## surface reaction CH2OH_ads → HCHO_ads + H_ads on HfN(100), Hf/N termination
rev-vdW-DF2 results
remark: the program warned about an electronic state
breaking O-H bond distance at the TS: 1.28 Å
abs(ν_imag) at the TS, rigid slab: 1013 1/cm
q_ads(TS), net Bader charge: -0.72 e
zero-point energy contribution to the forward activation barrier: -0.11 eV

## amorphous In-Zn oxide (In:Zn = 1:1), O atom (bonded to 1 In and 3 Zn at 1.90 to 2.09 Å), defect-free, quenched sample 2
LAK on r²SCAN geometries results
remark: such values missed their lab check; a learned potential made the glass
¹⁷O quadrupole coupling constant (C_Q): -1.98 MHz

## unsupported 4-cation-layer slab model of the rutile (P42/mnm) GeO2 (110) surface, unpassivated
r²SCAN+rVV10 results
remark: not checked against measurements; the k-mesh can miss a band edge
VBM depth below the mean vacuum level of the two faces: 8.28 eV
mean of the top- and bottom-surface EAs: 6.08 eV
calculated band gap (counting any surface states): 2.2 eV

## amorphous SiO2 surface with an OH density of 4.1 nm⁻², tris(acetylacetonato)iridium adsorbed on a full inhibitor layer of (dimethylamino)trimethylsilane (bound by SiMe3(NMe2) + H* → SiC3H9* + C2H7N; 2.8 per nm²), less one molecule per cell,, A = 1.45 nm² per cell
transition-state theory on HSE06-D3(BJ)//r²SCAN+rVV10 results
remark: not checked against measurements; one patch of a glass that a learned potential made; the slab has a lower form; with estimated vibrations
activation energy of non-dissociative desorption at 250 °C (Arrhenius): 0.78 eV
log10 of the first-order rate constant for molecular desorption in s⁻¹ at 150 °C: 9.5
log10 of the first-order rate constant for molecular desorption in s⁻¹ at 250 °C: 11.4
log10 of the first-order rate constant for molecular desorption in s⁻¹ at 350 °C: 12.5

## cleavage of free Cu(O2CH)2⁺ into Cu(O2CH) and O2CH with the charge remaining on Cu(O2CH)
ωB97M-V//ωB97X-D3(BJ) results
remark: not checked against measurements
fragmentation energy at 0 K: 2.42 eV

## (001) facet of SnF4, reaction Sn* + 4 F* + SiI4(g) → Sn vacancy + SnF3I(g) + SiFI3(g) at a top Sn atom (originally bonded to 6 F), surface area of 1.65 nm² per cell
RPBE//r²SCAN+rVV10 results
remark: r2SCAN+rVV10 missed its lab check on which materials etch
ΔE_rxn per atom removed (overall reaction): 0.25 eV

## amorphous InGaZnO4 with a low mass density of 5.24 g cm⁻³, Ga atom (bonded to 4 O; 3.96 Å from the defect) at interstitial H (charge -1; as H on metal; nearest metals In at 1.9 Å, In at 2.1 Å, Ga at 3.1 Å, Zn at 3.3 Å and Zn at 3.5 Å)
r2SCAN results
remark: not checked against measurements; a learned potential made the glass; usually not the lowest form at this charge; without the cell's charged background, about 0.2 eV higher per unit of positive charge; with the core hole its sign may differ
initial-state chemical shift of the Ga 1s binding energy from its mean in the defect-free film: 0.09 eV
defect-induced initial-state shift in the Ga 1s binding energy of the same atom: 0.08 eV

## wurtzite-structure AlN with 8.33% of its cation sites occupied by Gd, (0001) growth plane, -3% biaxial strain, one quasi-random Al44Gd4N48 simulation cell, free of domain walls
r2SCAN results
remark: the same calculation in r2SCAN+rVV10 missed its lab check
out-of-plane d33,f of a substrate-clamped film: 2.49 pm/V

## gaseous Hf(NMe2)3(NEtMe), name: tris(dimethylamido)(ethylmethylamido)hafnium
ωB97M-V without VV10//ωB97X-D3(BJ) results
remark: not checked against measurements
electronic contribution to the mean static polarizability: 29.0 Å^3

## wurtzite gallium mononitride, Fe_{Ga}-V_{N} pair, charge +1, spin 5/2, about Cs symmetry, nucleus: Ga with 3 N at 1.93 to 1.94 Å, 3.21 Å from the atom with the most spin, mean of 2 alike
HSE06 results
remark: the isotropic part lacks core polarization
⁶⁹Ga isotropic hyperfine coupling: 20.1 MHz
b(⁶⁹Ga) (axial hf term, A∥ = a + 2b): 2.11 MHz

## the reaction RhH(CO)3* → RhH(CO)2* + CO* on Rh(111)
harmonic transition-state theory on RPBE//rev-vdW-DF2 results
log10 kf(200 °C) in s⁻¹: 10.2
log10 kf(300 °C) in s⁻¹: 10.7
log10 kf(400 °C) in s⁻¹: 11.0
log10 of the backward rate constant in site⁻¹ s⁻¹ at 300 °C and unit coverages: 9.4

## the reaction Ru(dmbd)(CO)3(g) + 6 Al(CH3)3(g) → RuAl6(s) + dmbd(g) + 3 CO(g) + 18 CH3(g), dmbd: 2,3-dimethylbutadiene
optB88-vdW//rev-vdW-DF2 results
remark: this method missed its lab check, putting depositions too far uphill
electronic energy of reaction: 32.91 eV
thermodynamic driving force as ΔG of reaction at 200 °C, each gas at 1 bar: 21.68 eV
thermodynamic driving force as ΔG of reaction at 300 °C, each gas at 1 bar: 19.70 eV
thermodynamic driving force as ΔG of reaction at 400 °C, each gas at 1 bar: 17.73 eV

## first transition state (TS1) in the aqueous reaction of H2O with Si(SiH3)2(OH)-GeH3 (SiGe model cluster, Si-Ge bond cleavage), 3 further explicit waters, in pure water, direct path with no adduct; at this point: Si-O forms, Si-Ge breaks and H transfer
ωB97M-V/SMD//B3LYP-D4 results
Wiberg bond index of the Si–Ge bond to the leaving group: 0.62
IAO partial charge of the central Si: 0.80 e
intrinsic atomic orbital (IAO) charge of the departing germanium: -0.09 e
Wiberg bond index (WBI) for the incipient Si–O bond: 0.44

## Mo replacing Si at a (110) twin boundary in NiSi (MnP-type), boundary loaded with 1.47 solute atoms per nm²
PBEsol + Landauer transport results
remark: the same calculation in r2SCAN missed its lab check on pure metals' clean boundaries; may not be converged
excess specific resistance relative to the clean boundary: 0.49 fΩ m²
specific resistance (resistance × area): 1.64 fΩ m²
mean electron reflectance: 50.3 %
Landauer G/A: 0.3070 ×10¹⁵ S/m²

## Ba2MgIr4Ge4 (Cmcm), r2SCAN structure, axes b < a < c
PBEsol results
ballistic-limit conductance per cross-sectional area, current crossing the (001) plane: 0.277 ×10¹⁵ S/m²
ballistic-limit conductance per cross-sectional area, current crossing the (100) plane: 0.263 ×10¹⁵ S/m²
ballistic-limit conductance per cross-sectional area, current crossing the (010) plane: 0.0882 ×10¹⁵ S/m²
ballistic-limit conductance per cross-sectional area, current crossing the (110) plane: 0.161 ×10¹⁵ S/m²
ballistic-limit conductance per cross-sectional area, current crossing the (101) plane: 0.272 ×10¹⁵ S/m²
ballistic-limit conductance per cross-sectional area, current crossing the (011) plane: 0.165 ×10¹⁵ S/m²

## amorphous In-Zn mixed oxide with a molar In-to-Zn ratio of 1:3, O atom (bonded to 1 In and 3 Zn; 3.83 Å from the defect) at interstitial H (charge -1; as a hydroxyl; nearest metals Zn at 2.2 Å, Zn at 2.4 Å, Zn at 2.4 Å, Zn at 2.4 Å and Zn at 2.4 Å)
HSE06 on r²SCAN geometries results
remark: such values missed their lab check; a learned potential made the glass; it may ionize in a larger cell; metals trap two of the electrons, and in HSE06 such forms are almost never as stable as charge +1
¹⁷O quadrupole coupling constant (C_Q): -1.63 MHz

## gas-phase fragmentation of Si(OSiH3) into atomic silicon and SiH3O
B2GP-PLYP-D3(BJ)//ωB97X-D3(BJ) results
remark: not checked against measurements
ΔE_diss(0 K): 5.26 eV

## amorphous In-Ga mixed oxide with a molar In-to-Ga ratio of 3:1, O atom (bonded to 3 In and 1 Ga; to 2 In and 1 Ga without the defect; 2.75 Å from the defect) at interstitial H (charge -1; as H on metal; nearest metals In at 1.7 Å, Ga at 2.3 Å, In at 3.0 Å, Ga at 3.2 Å and Ga at 3.2 Å)
LAK on r²SCAN geometries results
remark: such values missed their lab check; a learned potential made the glass; the structure isn't a minimum in HSE06; usually not the lowest form at this charge; includes a lasting rearrangement of the glass
¹⁷O quadrupole coupling constant (C_Q): -3.12 MHz

## WSi2 (tungsten silicide) (I4/mmm, tetragonal), free-standing [001] nanowire (d = 0.44 nm), modeled as a periodic W3Si6 cell of 9 atoms
RPBE on rescaled r²SCAN geometries results
remark: not checked against measurements; partly reconstructed from the ideal cut
formation energy per atom relative to the parent bulk crystal at 0 K: 1.589 eV per atom
effective surface energy γ_eff at 0 K (excess energy per nominal area): 2.06 J/m^2

## gas-phase dissociation Ga(EtCp)Me → GaMe + EtCp
B2GP-PLYP-D3(BJ)//ωB97X-D3(BJ) results
remark: not checked against measurements
ΔE_diss(0 K): 1.31 eV

## gaseous TiCpBr2⁻, triplet, anion of: dibromo(cyclopentadienyl)titanium
ωB97X-D3(BJ) results
smallest titanium–carbon internuclear separation (central atom to ligand): 2.338 Å
maximum Ti–C distance (central atom to ligand): 2.397 Å
distance from the titanium centre to a ligand bromine atom: 2.535 Å
θ_Br-Ti-Br: 110 °
θ(Br-Ti-Cp): 125 °

## amorphous Si3N4 surface with 4.3 F atoms and 4.3 NH groups per nm², reaction F* + aniline → NHPh* + HF, in-plane cell area 1.16 nm², pressure of the gas 10 Pa
transition-state theory on optB88-vdW//r²SCAN+rVV10 results
remark: r2SCAN+rVV10 missed its lab check on sticking probabilities; its edge-sharing tetrahedra may be unusually reactive; one patch of a glass that a learned potential made; the slab has a lower form; with estimated vibrations
lg(r_net / s⁻¹) per site, competing pathways excluded, T = 150 °C: -8.4
lg(r_net / s⁻¹) per site, competing pathways excluded, T = 250 °C: -7.0
lg(r_net / s⁻¹) per site, competing pathways excluded, T = 350 °C: -6.1
lg(r_net / s⁻¹) per site, competing pathways excluded, T = 450 °C: -5.4

## MoSi2 (moly disilicide) (I4/mmm, tetragonal), unsupported (101) film with a thickness of 0.59 nm, made, 6 atomic layers, Si termination top and bottom, bulk-truncated d12(Si–Mo) = 0.99 Å
PBEsol on rescaled r²SCAN geometries results
remark: not checked against measurements
formation energy per atom relative to the parent bulk crystal at 0 K: 0.714 eV per atom
effective surface energy γ_eff at 0 K (excess energy per nominal area): 2.55 J/m^2

## HfO2 with the monoclinic P21/c structure, Sc acceptors on 6.25% of the cation sublattice, O-site vacancies (1.56%) providing charge compensation, in-plane lattice fixed to the polar phase's (001) plane at -2% biaxial strain, most stable orientation of this phase, one Hf30Sc2O63 special quasirandom structure
LDA results
remark: not checked against measurements
shortest pseudocubic lattice parameter: 4.877 Å
intermediate pseudocubic lattice constant: 5.071 Å
longest pseudocubic lattice parameter: 5.298 Å

## gas-phase reaction ScCl3(SMe2) → ScCl3 + Me2S
a collision-limit estimate on ωB97M(2)//PBE0-D3(BJ) results
remark: not checked against measurements
log10 k∞ (s⁻¹), upper bound, 200 °C: 3.2
log10 k∞ (s⁻¹), upper bound, 300 °C: 5.7
log10 k∞ (s⁻¹), upper bound, 400 °C: 7.5

## monoclinic zirconium(IV) oxide (P2_1/c, monoclinic), N_{O} defect, charge 0, spin 1/2, on the O site with 3 Zr at a mean 2.09 Å, about C1 symmetry, nucleus: Zr with 6 O at 2.07 to 2.28 Å and 1 N at 2.12 Å, 2.12 Å from the atom with the most spin
DD-PBE0 on HSE06 geometries results
remark: this charge is never the stable one; the isotropic part is numerically unsure by about 3 MHz; the isotropic part lacks core polarization
isotropic component of the ⁹¹Zr hyperfine tensor: 13.1 MHz

## P42/nmc-phase HfO2 with 6.25% La and 6.25% Sc cation substitution, compensated by vacancies on 3.12% of the O sites, no applied stress, one SQS realization with cell contents Hf28La2Sc2O62
PBEsol results
remark: not checked against measurements; the tetragonal cell is distorted, and is tetragonal only on average
orientationally averaged ε∞: 5.12

## (B, Y)-codoped AlN in the rocksalt structure (12.5% and 12.5% of cation sites, respectively), no applied stress, one SQS realization with cell contents Al36B6Y6N48
HSE06 on r²SCAN+rVV10 geometries results
remark: this method missed its lab check
calculated band gap (counting any defect levels): 4.0 eV

## gas-phase dissociative ionization e⁻ + GaMe2(nPr) → GaMe(nPr) + CH3⁺ + 2 e⁻
r²SCAN-D4//ωB97X-D3(BJ) results
remark: not checked against measurements
thermodynamic threshold (T = 0 K): 13.13 eV

## H-covered 4H-SiC(000-1) with bilayer steps, reaction NH3(g) + H* → NH2* + H2(g) (exchange with a surface group; the two bonds swap partners) at a surface Si atom at a step's edge, 2.62 nm² cell
transition-state theory on RPBE//r²SCAN+rVV10 results
remark: not checked against measurements
common logarithm of the barrier-crossing frequency per free site, in s⁻¹, from the gas at 1 Torr and 1100 °C: -6.0
common logarithm of the barrier-crossing frequency per free site, in s⁻¹, from the gas at 1 Torr and 1350 °C: -4.4
common logarithm of the barrier-crossing frequency per free site, in s⁻¹, from the gas at 1 Torr and 1600 °C: -3.2

## otherwise H-covered Si0.75Ge0.25(001)-2×1, strained to the lattice of Si (−1.0%), reaction B2H6(g) → BH3* + BH3(g) (dissociative adsorption) at the two atoms of one dimer (bare Ge and bare Ge), 2.36 nm² cell
r²SCAN+rVV10 results
remark: one random arrangement of the alloy
B-Ge bond length of the newly formed bond in the product: 2.12 Å

## reaction TiCl4* + Si* → TiCl3* + SiCl* on Si-terminated C49-TiSi2(021) (axes a < c < b)
harmonic transition-state theory on RPBE//rev-vdW-DF2 results
remark: the barrier may be too low, as DFT didn't follow the whole path; DFT didn't follow the whole path
log10 of the forward rate constant in s⁻¹ at 200 °C, per site at unit coverages: 3.9
log10 of the forward rate constant in s⁻¹ at 300 °C, per site at unit coverages: 5.2
log10 of the forward rate constant in s⁻¹ at 400 °C, per site at unit coverages: 6.1